Computed values

[ωB97M-V//PBE0-D3(BJ)] gas-phase reaction TeClBr → TeCl + Br (remark: spin-orbit coupling is treated only roughly): BDE at 298 K = 190.7 kJ/mol, reaction Gibbs free energy at 298 K and 1 bar = 159 kJ/mol, reaction Gibbs free energy at 500 K and 1 bar = 136 kJ/mol, reaction Gibbs free energy at 700 K and 1 bar = 114 kJ/mol